{"compound": "the reaction HF* → F* + H* on Si-terminated Mo3Si(110)", "method": "rev-vdW-DF2", "remark": "not checked against measurements", "reaction energy (each species adsorbed separately) [eV]": -1.04}